We ran DFT-PBEsol on Pb2TiSnO6 (P4mm) and found that its cell length a is 3.990 Å, its c is 8.159 Å, its theoretical density is 8.654 g/cm3, its average nearest-neighbor distance is 2.077 Å, its smallest first-neighbour distance of oxygen is 1.821 Å and its first-shell O bond distance (max.) is 2.105 Å. When HfSnO4 (Cmmm) (+2.4% uniaxial strain along [100]) is calculated with GW (G0W0 from PBEsol), the calculated electronic band gap is 3.79 eV. We ran rSCAN on zinc blende Si0.5Sn0.5 (ε_[111] = +2%, uniaxial) and found that its harmonic average of the effective mass of holes over crystal directions is 0.098 m₀, its strain energy is 4.105 meV per atom and its stress along the uniaxial loading direction (positive for tension) is 2.393 GPa. We ran WC on a sheet of CaH4ZnO4 (+0.5% biaxial strain in its plane) and found that its valence band maximum below the vacuum level is 4.40 eV.